First-principles data

Crystal; Case; Theory; Remark; Result
the reaction Rh(CH2CHCH2)(CH2CHCH)* → Rh(CH2CHCH2)* + CH2CHCH* on Rh(211); -; harmonic transition-state theory on rev-vdW-DF2; "this method missed its lab check on barriers; the saddle has no imaginary mode on a rigid slab"; "log10(kf/s⁻¹) at 200 °C 9.6; log10(kf/s⁻¹) at 300 °C 10.1; log10(kf/s⁻¹) at 400 °C 10.5; log10 of the site-normalized backward rate constant in s⁻¹ at unit coverages, 300 °C 10.1"
Me-amd* + BH2* formation from BH2N(C(CH3)(NCH3))(CH3)* on a (0001)-oriented Ru surface; Me-amd: N,N'-dimethylacetamidinate; harmonic transition-state theory on rev-vdW-DF2; this method missed its lab check on barriers; "log10(kf/s⁻¹) at 200 °C 4.2; log10(kf/s⁻¹) at 300 °C 6.0; log10(kf/s⁻¹) at 400 °C 7.2; log10 of the site-normalized backward rate constant in s⁻¹ at unit coverages, 300 °C 9.3; log10 of the fraction of gas-phase collisions with the surface that lead to reaction at 300 °C 0.0"
formation of Mo(NH2)(CO)2* and CO* from Mo(NH2)(CO)3* on the Mo/N-terminated (001) facet of β-phase Mo2N; -; harmonic transition-state theory on rev-vdW-DF2; this method missed its lab check on barriers; "log10(kf/s⁻¹) at 200 °C 9.6; log10(kf/s⁻¹) at 300 °C 10.1; log10(kf/s⁻¹) at 400 °C 10.5"
reaction C6H6* → cyclo[CCHCHCHCHCH]* + H* on Si-terminated C54-TiSi2(111); -; harmonic transition-state theory on r2SCAN+rVV10//rev-vdW-DF2; the same calculation in rev-vdW-DF2 missed its lab check on barriers; "log10(kf/s⁻¹) at 200 °C 2.1; log10(kf/s⁻¹) at 300 °C 3.8; log10(kf/s⁻¹) at 400 °C 5.0; log10 of the site-normalized backward rate constant in s⁻¹ at unit coverages, 300 °C 3.4; log10 of the fraction of gas-phase collisions with the surface that lead to reaction at 300 °C -7.4"
surface reaction CH2OH_ads → HCHO_ads + H_ads on CoAl(110), Al/Co termination; -; harmonic transition-state theory on RPBE//rev-vdW-DF2; -; "log10(kf/s⁻¹) at 200 °C 7.7; log10(kf/s⁻¹) at 300 °C 8.7; log10(kf/s⁻¹) at 400 °C 9.4; log10 of the site-normalized backward rate constant in s⁻¹ at unit coverages, 300 °C 0.6"
elementary step CH3CHC* + * → CH2CHC* + H* on TaSi2(10-12) with Si termination; -; harmonic transition-state theory on RPBE//rev-vdW-DF2; -; "log10(kf/s⁻¹) at 200 °C 3.7; log10(kf/s⁻¹) at 300 °C 5.3; log10(kf/s⁻¹) at 400 °C 6.4"
the reaction SiI3N(C(CH3)(NCH(CH3)2))(CH(CH3)2)* → iPr-amd* + SiI3* on Co/Si-terminated CoSi(100); iPr-amd: N,N'-diisopropylacetamidinate; harmonic transition-state theory on r2SCAN+rVV10//rev-vdW-DF2; "the same calculation in rev-vdW-DF2 missed its lab check on barriers; an adsorbate has partly split; a lower, chelated state may have been missed; only an estimate, as no saddle converged; the slab's lower magnetic state isn't used"; "log10(kf/s⁻¹) at 200 °C -8.3; log10(kf/s⁻¹) at 300 °C -4.5; log10(kf/s⁻¹) at 400 °C -1.9"
elementary step SiH2F2* + * → SiHF2* + H* on Mo3Si(110) with Si termination; -; harmonic transition-state theory on RPBE//rev-vdW-DF2; no saddle was found on the path; "log10(kf/s⁻¹) at 200 °C 9.2; log10(kf/s⁻¹) at 300 °C 10.0; log10(kf/s⁻¹) at 400 °C 10.6; log10 of the fraction of gas-phase collisions with the surface that lead to reaction at 300 °C -0.2"
the reaction Mo(cyclo[CCHCHCHCHCH])(C6H6)* → Mo(C6H6)* + cyclo[CCHCHCHCHCH]* on Si-terminated tetragonal MoSi2(112); -; harmonic transition-state theory on optB88-vdW//rev-vdW-DF2; "the same calculation in rev-vdW-DF2 missed its lab check on barriers; the path may rise further; only an estimate, as no saddle converged"; "log10(kf/s⁻¹) at 200 °C 5.6; log10(kf/s⁻¹) at 300 °C 6.9; log10(kf/s⁻¹) at 400 °C 7.7; log10 of the site-normalized backward rate constant in s⁻¹ at unit coverages, 300 °C -4.6"
dissociation of adsorbed IrCl(CO)2 into adsorbed Ir(CO)2 and Cl on Ir(111); -; harmonic transition-state theory on RPBE//rev-vdW-DF2; -; "log10(kf/s⁻¹) at 200 °C 10.9; log10(kf/s⁻¹) at 300 °C 11.3; log10(kf/s⁻¹) at 400 °C 11.7; log10 of the site-normalized backward rate constant in s⁻¹ at unit coverages, 300 °C 10.9"
dissociation of adsorbed BHN(CH3)2 into adsorbed BN(CH3)2 and H on W(110); -; harmonic transition-state theory on RPBE//rev-vdW-DF2; -; "log10(kf/s⁻¹) at 200 °C 9.9; log10(kf/s⁻¹) at 300 °C 10.5; log10(kf/s⁻¹) at 400 °C 11.0; log10 of the site-normalized backward rate constant in s⁻¹ at unit coverages, 300 °C 9.0"
surface reaction SiHCl2_ads → SiCl2_ads + H_ads on NiSi(111), Ni/Si termination; -; harmonic transition-state theory on RPBE//rev-vdW-DF2; -; "log10(kf/s⁻¹) at 200 °C 8.3; log10(kf/s⁻¹) at 300 °C 9.0; log10(kf/s⁻¹) at 400 °C 9.6; log10 of the site-normalized backward rate constant in s⁻¹ at unit coverages, 300 °C 4.6"
reaction MoCp2* → Mo(Cp)* + (Cp)* on Mo(110); -; harmonic transition-state theory on optB88-vdW//rev-vdW-DF2; the same calculation in rev-vdW-DF2 missed its lab check on barriers; "log10(kf/s⁻¹) at 200 °C 9.6; log10(kf/s⁻¹) at 300 °C 10.3; log10(kf/s⁻¹) at 400 °C 10.8; log10 of the site-normalized backward rate constant in s⁻¹ at unit coverages, 300 °C 9.7"
reaction Al(N(CH3)2)(C2H5)2* → Al(N(CH3)2)(C2H5)* + C2H5* on Al-terminated Al3Ta(110); -; harmonic transition-state theory on r2SCAN+rVV10//rev-vdW-DF2; "the same calculation in rev-vdW-DF2 missed its lab check on barriers; no saddle was found on the path"; "log10(kf/s⁻¹) at 200 °C 11.8; log10(kf/s⁻¹) at 300 °C 12.2; log10(kf/s⁻¹) at 400 °C 12.5; log10 of the site-normalized backward rate constant in s⁻¹ at unit coverages, 300 °C 12.4; log10 of the fraction of gas-phase collisions with the surface that lead to reaction at 300 °C 0.0"
decomposition of adsorbed Ir(CH2CHCH)(CO)3 to adsorbed Ir(CO)3 and adsorbed CH2CHCH on Al/Ir-terminated IrAl(110); -; harmonic transition-state theory on RPBE//rev-vdW-DF2; -; "log10(kf/s⁻¹) at 200 °C 7.6; log10(kf/s⁻¹) at 300 °C 8.3; log10(kf/s⁻¹) at 400 °C 8.8; log10 of the site-normalized backward rate constant in s⁻¹ at unit coverages, 300 °C 3.7"
reaction Al(dmap)(CH3)* → Al(dmap)* + CH3* on Ni(111); dmap: 1-dimethylamino-2-propoxide; harmonic transition-state theory on RPBE//rev-vdW-DF2; -; "log10(kf/s⁻¹) at 200 °C 9.2; log10(kf/s⁻¹) at 300 °C 9.8; log10(kf/s⁻¹) at 400 °C 10.2; log10 of the site-normalized backward rate constant in s⁻¹ at unit coverages, 300 °C 6.3"